Simulation summary

Compound & Symmetry & System & Method & Remark & Result \\
\hline
SiH3CH3 + SiH2 → CH3SiH2SiH3 (insertion, gas phase) & - & - & ωB97X-D3(BJ) & - & Si-H distance (broken bond, in the product) 3.17 Å; Si-H Mayer bond order (broken bond, in the product) 0.00; Si-Si distance (new bond in the product) 2.33 Å; Si-Si Mayer bond order (new bond in the product) 0.95; Si-H distance (new bond in the product) 1.49 Å; Si-H Mayer bond order (new bond in the product) 0.95 \\
the gas-phase ion-pair formation e⁻ + Hdmae → dmae⁺ (rearranged) + H⁻ + e⁻ & - & parent molecule: 2-dimethylaminoethanol, dmae: 2-dimethylaminoethoxyl radical & ωB97M-V//ωB97X-D3(BJ) & not checked against measurements & thermochemical threshold energy at 0 K 8.49 eV \\
Ir thermal ALD (CpIr(CH2CHCHCH2)/purge/H2O/purge) on Ir(111) & - & doses: 10 Pa for 2 s then 100 Pa for 10 s, with 5 s purges & a mean-field microkinetic model on optB88-vdW//rev-vdW-DF2 (worse than guessing on published processes) & this model missed its lab check; the model has no sink for the precursor's carbon, so any that stays limits growth & lowest temperature of the ALD window (scanned from 50 to 400 °C) 400 °C \\
gas-phase dissociation BBr3(OMe2) → BBr3 + Me2O & - & - & CCSD(T)//ωB97X-D3(BJ) & not checked against measurements & bond dissociation energy at 0 K 0.63 eV \\
gaseous Pb(OH)⁻ & - & triplet, anion of: hydroxolead & ωB97X-D3(BJ) & - & zero-point energy 0.308 eV \\
Ni2Sc3Si3 & Cmcm & r2SCAN structure, axes a < b < c & LAK & - & ballistic conductance per area (across the (111) plane) 0.293 ×10¹⁵ S/m² \\
monoclinic HfO2 & P21/c & B on Hf's site, charge -1, B relaxed off the site, like an interstitial beside a vacancy & DFT-r2SCAN & - & distance from B to Hf (the nearest Hf among the neighbors of B and of its starting site) 2.54 Å; stretching force constant between B and Hf (the nearest Hf among the neighbors of B and of its starting site) 7.8 eV/Å²; distance from B to O (the 4th nearest O among the neighbors of B and of its starting site) 3.09 Å; stretching force constant between B and O (the 4th nearest O among the neighbors of B and of its starting site) -0.9 eV/Å²; distance from B to O (the 5th nearest O among the neighbors of B and of its starting site) 3.21 Å; stretching force constant between B and O (the 5th nearest O among the neighbors of B and of its starting site) -0.9 eV/Å² \\
otherwise hydrogen-saturated 2×1 silicon (001) surface & - & band of the umbrella of GeH3 bonded to Ge (mixed with the umbrella of GeH3 bonded to Si; one mode per cell) at the reacting site after the step Ge2H6(g) → GeH3* + GeH3* (at neighbouring atoms of two dimers in one row (bare Si and bare Ge)), 2.4 nm² cell & DFT-PBEsol & not checked against measurements; the product may have lower forms; rough, from few k-points & infrared intensity (per cell, summed over both in-plane directions) 12 km/mol \\
AlN(0001) surface terminated by NH2 on three quarters of the top Al and by NH3 on the remaining quarter & - & tetrakis(ethylmethylamido)hafnium adsorbed, 1.00 nm² cell & ωB97M-V//r2SCAN+rVV10 & not checked against measurements; crowded by its periodic images; the polar slab has an unscreened field & molecular adsorption energy (negative if bound) -1.13 eV \\
gas-phase reaction e + Co(OAc)2 → Co(OAc)⁻ + OAc (dissociative attachment, rearranged anion) & - & - & B2GP-PLYP-D3(BJ)//ωB97X-D3(BJ) & not checked against measurements & thermochemical threshold energy at 0 K 3.78 eV \\
CH3C(CH)CH2 adsorbed on Al/Rh-terminated RhAl(110) & - & - & r2SCAN+rVV10//rev-vdW-DF2 & the same calculation in rev-vdW-DF2 missed its lab check & formation energy (against CH4(g) and H2(g)) 3.89 eV \\
cubic In2O3 & - & F atom occupying an O lattice site neighboring a Si atom occupying an In lattice site, in its lowest form at each charge & DFT-r2SCAN & not checked against measurements & relaxation volume (charge +2, Fermi level at the valence band top) -6.4 Å³; relaxation volume (charge +2, Fermi level at the conduction band bottom) 4.4 Å³; slope of the formation energy with tensile biaxial strain in the (001) plane (charge +2, Fermi level at the valence band top, minimum over orientations) 28 meV/%; slope of the formation energy with tensile biaxial strain in the (001) plane (charge +2, Fermi level at the valence band top, maximum over orientations) 90 meV/%; slope of the formation energy with tensile strain under uniaxial stress along [110] (charge +2, Fermi level at the valence band top, minimum over orientations) -7 meV/%; slope of the formation energy with tensile strain under uniaxial stress along [110] (charge +2, Fermi level at the valence band top, maximum over orientations) 61 meV/% \\
gas-phase reaction [InMe]2 → 2 InMe & - & - & ωB97M-V//PBE0-D3(BJ) & - & dissociation enthalpy at 298 K 24.2 kJ/mol; Gibbs energy of reaction at 298 K and 1 bar -11 kJ/mol; Gibbs energy of reaction at 500 K and 1 bar -39 kJ/mol; Gibbs energy of reaction at 700 K and 1 bar -68 kJ/mol \\
Rh in place of one Ni atom 4.0 Å below the Ni/Si-terminated NiSi(111) surface & - & axes b < a < c & BEEF-vdW on rescaled rev-vdW-DF2 geometries & the same calculation in rev-vdW-DF2 missed its lab check on pure metals & substitution energy (Rh taken from solid Rh, Ni returned to ferromagnetic solid Ni) -0.46 eV \\
adsorbate-free (111) surface of CoSi2 with Si/Co/Si as its top three atomic layers & - & surface Co atom (bonded to 7 Si, and to Cl of the adsorbate; 0.5 Å below the adsorbate-free surface's top heavy atom) beside reacted ZrCl4 (split into Cl3Zr (on Co and Si) and Cl (on Co and Si)), coverage 0.91 per nm² & RPBE ΔSCF on r2SCAN+rVV10 geometries & its lab check passed, but had no case like this; its calibration, in a metal, may not carry over; other products may be lower & core-level Co 2p3/2 binding energy (from the Fermi level, calibrated to one measured line) 778.33 eV \\
sapphire (Al2O3) & - & Si atom occupying an Al lattice site, charge +1, no free-carrier scattering, 1e20 defects/cm³ & r2SCAN + T-matrix and Boltzmann transport & this method missed its lab check on dopants that give free carriers; the defect's scattering is probably a little low & lattice thermal conductivity at 300 K (perpendicular to c) 37.5 W/(m K); lattice thermal conductivity at 300 K (along c) 39.2 W/(m K) \\
the gas-phase dissociative ionization e⁻ + SiMe2Ph → SiMe2 + Ph⁺ + 2 e⁻ & - & - & B2GP-PLYP-D3(BJ)//ωB97X-D3(BJ) & not checked against measurements & thermochemical threshold energy at 0 K 11.44 eV \\
calcium vacancy defect on the Ca-terminated (111) surface of Al2Ca (Strukturbericht C15) & - & top atoms shifted to the lowest form found in the cut's own cell & RPBE & the same calculation in r2SCAN missed its lab check on pure metals' adatoms; this form of the face wouldn't be stable in equilibrium & migration barrier 0.44 eV \\
Sn segregated at the Σ5 (310)[001] symmetric tilt grain boundary in fcc Au & - & substituting on the most compressed Au site, one solute atom per 0.54 nm² & DFT-r2SCAN & this method missed its lab check & segregation energy from a substitutional site in bulk Au (negative if bound) -0.27 eV \\
bare Ru(0001) & - & band of the symmetric Ru-N stretch of N bonded to two C and two Ru (mixed with the motion of the slab's own bonds; one mode per cell) at the reacting site before the step NMe2* + H* → HNMe2 (earlier: HNMe2 dissociates at a bond to H), 1.0 nm² cell & rev-vdW-DF2 & not checked against measurements & infrared intensity (per cell, field normal to the surface) 1.4 km/mol \\
gaseous WOBr & - & name: bromooxotungsten & ωB97X-D3(BJ) & - & W-O distance 1.684 Å; W-Br distance 2.440 Å; Br-W-O angle 139 degrees \\
Mo & Im-3m & chlorine interstitial at a screw dislocation with Burgers vector b = 1/2⟨111⟩, Burgers vector 1/2⟨111⟩, line along ⟨111⟩, one defect per 8.1 Å of line & RPBE on PBEsol geometries & the same calculation in r2SCAN missed its lab check in other metals & binding energy to the dislocation (positive if they attract) 3.23 eV \\
the gas-phase reaction AlH2(vinyl) → AlH2 + vinyl & - & - & ωB97M(2)//PBE0-D3(BJ) & not checked against measurements & bond dissociation enthalpy at 298 K 388.4 kJ/mol \\
gas-phase dissociative attachment (e + Fe(C2H4)(CO)4 → C2H4 + Fe(CO)4⁻) & - & - & B2GP-PLYP-D3(BJ)//ωB97X-D3(BJ) & not checked against measurements; the double hybrid and the other functionals disagree; spin-contaminated & thermochemical threshold energy at 0 K 0.52 eV \\
(0001) surface of β-Si3N4 with 6.0 OH and 6.0 NH groups per square nanometre & - & reaction O-H* + Hf(NMe2)4 → O-Hf(NMe2)3* + HNMe2 (Hf(NMe2)4 = tetrakis(dimethylamido)hafnium), 1.50 nm² cell, gas at 10 Pa & transition-state theory on rev-vdW-DF2//r2SCAN+rVV10 & this method missed its lab check on sticking probabilities; a lower path may exist; the slab has a lower form & log10 of the net rate per site in s⁻¹, ignoring competing reactions (150 °C) 4.1; log10 of the net rate per site in s⁻¹, ignoring competing reactions (250 °C) 4.1; log10 of the net rate per site in s⁻¹, ignoring competing reactions (350 °C) 3.7; log10 of the net rate per site in s⁻¹, ignoring competing reactions (450 °C) 3.1 \\
neutral Na atom interacting with a neutral Y atom in vacuum & - & lowest electronic state found, relative to the separate atoms & scalar-relativistic CCSD(T) & not checked against measurements & interaction energy (2.2 Å apart) 1.672 eV; interaction energy (2.4 Å apart) 0.953 eV; interaction energy (2.6 Å apart) 0.543 eV; interaction energy (2.8 Å apart) 0.122 eV; interaction energy (3 Å apart) -0.092 eV \\
transition state on the gas-phase abstraction pathway from MoF6 + H to MoF5 + HF & - & doublet path & ωB97X-D3(BJ) & - & Mo-F distance (breaking bond) 1.87 Å; Mo-F Mayer bond order (breaking bond) 0.80; H-F distance (forming bond) 1.63 Å; H-F Mayer bond order (forming bond) 0.10 \\
Cu & Fm-3m & In solute atom at the (111) surface, unreconstructed, with the A step (close-packed, with a square microfacet), on the vicinal (557) surface with terraces 12.4 Å wide, one In per 7.6 Å of step, with In in place of a top-layer Cu atom in the terrace's middle & DFT-PBEsol & converged only to about 0.04 eV & change in the work function from the clean surface's -0.07 eV \\
gas-phase dissociation SiMe3(O2CH)⁺ → SiMe2(O2CH)⁺ + CH3 & - & - & ωB97M-V//ωB97X-D3(BJ) & not checked against measurements & dissociation energy at 0 K 0.27 eV \\
RuSi & Pm-3m & freestanding 0.44-nm-thick (100)-oriented thin film, 3 atomic layers, both faces Si-terminated, 300 K, current along [010] & DFT-r2SCAN & not checked against measurements & ballistic conductance per width 5.11 G₀/nm; ballistic conductance per cross-sectional area 0.906 ×10¹⁵ S/m²; ratio to the bulk's ballistic conductance per area 2.09; ratio to the bulk's conductivity (at the same constant relaxation time) 1.27 \\
hydroxylated rutile SnO2(110), with 4.7 terminal OH and 4.7 bridging OH per nm² & - & reaction O-H* + InCl3 → O-InCl2* + HCl (first ligand exchange), 1.29 nm² cell & HSE06-D3(BJ)//r2SCAN+rVV10 & not checked against measurements; other bonds change too; sensitive to the slab's thickness & reaction energy (from the separated reactants to the separated products) -0.63 eV; reaction energy (from the separated reactants to the adsorbed products, before desorption) -0.88 eV; desorption energy of the gaseous product 0.25 eV \\
gaseous ScH3⁻ & - & doublet, anion of: scandium trihydride & ωB97X-D3(BJ) & - & Sc-H distance (center to ligand) 1.965 Å; H-Sc-H angle 120 degrees \\